According to r2SCAN, a Nᵢ center in zirconium vanadium carbide (Zr₂V₂C₃) [C2/m] has a binding energy of one added N atom of 1.65 eV, a volume that one added N atom takes up of -0.5 Å³ and a change of the cell's net moment with one N atom added of 0.00 μB.